DFT results

* hydroxylated monoclinic HfO2(-111), with 2.3 terminal OH and 2.3 bridging OH per nm², Cl atom (bonded to Sn, and to Hf of the surface; Cl-Sn 2.37 Å, Cl-surface Hf 2.92 Å) of intact adsorbed SnCl4, coverage 0.76 per nm²: r2SCAN ΔSCF on r2SCAN+rVV10 geometries (remark: its lab check passed, but had no case like this; a bond of the surface opens) Cl 2p3/2 BE (vs. E<sub>vac</sub> of the adsorbate-free surface, one-point calibration to experiment) 204.69 eV